Calculated properties

[DFT (PBEsol)] Ge2Bi3SbTe8, sheet: lattice constant a = 4.272 Å, lattice constant b = 7.412 Å, mean distance to the nearest neighbour = 2.981 Å, height between the outermost atoms = 10.91 Å, shortest distance from Bi to its first shell of neighbours = 3.023 Å, longest distance from Bi to its first shell of neighbours = 3.244 Å
[r2SCAN+rVV10] W: bulk modulus = 335 GPa; vs expt.: bulk modulus 311 GPa (293 K)